Task: estimate the DD-PBE0 on HSE06 geometries result for the Al-vacancy pair (AlTi–VO) in anatase TiO2 in I41/amd, #141 (charge +2, spin 1/2, about C1 symmetry, nucleus: Ti with 6 O at 1.86 to 2.05 Å, 2.05 Å from the atom with the most spin) (remark: the defect's images may have set the spin's place).
Answer: isotropic part of the ⁴⁷Ti hyperfine tensor 3.17 MHz, anisotropic HFCC b(⁴⁷Ti) in A∥ = A_iso + 2b -0.21 MHz, e²qQ/h of ⁴⁷Ti 17.8 MHz and N↑ − N↓ in the atom's Voronoi cell -0.027 electrons